Computed values

Crystal & Space group & Theory & Remark & Result \\
\hline
CaAu10Sn & Pmmm & r²SCAN & - & mean net atomic charge of Ca from Bader analysis 1.54 e; mean net atomic charge of Au from Bader analysis -0.22 e; mean net atomic charge of Sn from Bader analysis 0.69 e \\
TaNiAu & C2/m & r²SCAN & - & Ni quadrupolar coupling constant C$_Q$ (absolute value) 9.37 MHz; highest ν$_{NQR}$(Ni) 4.70 MHz \\
Li$_4$RhIrO$_6$ & C2 & r2SCAN shifted to the HSE06 gap & - & index of refraction for b-polarized light (589 nm) 1.60; refractive index at 589 nm for light polarized at 6° to a 1.85; refractive index at 589 nm nearly normal to the ab plane 1.72 \\
Ca$_2$HoTaO$_6$ & P2$_1$/c & r2SCAN shifted to the HSE06 gap & 4f levels left out & threshold energy for direct absorption of 1 per micrometer 5.86 eV; calculated absorption onset relative to the band gap 0.16 eV; threshold energy for direct absorption of 10 per micrometer 6.02 eV; α$_{direct}$ at λ = 589 nm 0.00 per μm; ideal solar cell efficiency for a 0.5 μm thick absorber with direct absorption only 0.0 % \\
BaSrInSbO$_6$ & F$\bar{4}$3m & r²SCAN & - & energy spacing of the two uppermost valence bands 0.00 eV \\
Ba$_8$SrPt$_4$ & C2/m & r²SCAN & - & average volume of barium atoms by Bader partitioning 39.5 Å3; average volume of strontium atoms by Bader partitioning 98.2 Å3; average volume of platinum atoms by Bader partitioning 45.6 Å3 \\
SrCa$_2$AsN & P4/mmm & r²SCAN & - & As 4s orbital occupancy per atom 1.8; centroid of the occupied As 4s PDOS (E$_{VBM}$ = 0) -9.83 eV; As 4p orbital occupancy per atom 4.9; centroid of the occupied As 4p PDOS (E$_{VBM}$ = 0) -1.80 eV; N 2p orbital occupancy per atom 4.9; centroid of the occupied N 2p PDOS (E$_{VBM}$ = 0) -1.60 eV \\
K$_2$Zr(BO$_3$)$_2$ & R$\bar{3}$m & r²SCAN & - & elastic shear modulus 40.4 GPa; modulus of elasticity in tension 103 GPa; Poisson's ratio σ 0.28; density 3.37 g cm⁻³; bulk modulus (K) 62.5 GPa; universal elastic anisotropy (A$_U$) 5.0 \\
C$_6$H$_2$O$_2$F$_4$ & P2$_1$/c & HSE06 & - & calculated band-gap energy 4.27 eV \\
Ce$_{2}$Se$_{5}$U & Pnma & r2SCAN+rVV10 & - & E$_f$ -2.00 eV/atom \\
RbNa$_2$AgBr$_4$ & Cmcm & r2SCAN+rVV10 & - & average volume of rubidium atoms by Bader partitioning 28.2 Å3; average volume of sodium atoms by Bader partitioning 9.9 Å3; average volume of silver atoms by Bader partitioning 22.6 Å3; average volume of bromine atoms by Bader partitioning 41.4 Å3 \\
PtS$_4$F & P$\bar{1}$ & r2SCAN+rVV10 & - & band gap pressure coefficient -153 meV/GPa; calculated slope of E$_g$ versus the natural logarithm of volume 1.86 eV; calculated volume deformation potential of the minimum direct band gap 1.92 eV; bulk modulus (K) 12.2 GPa \\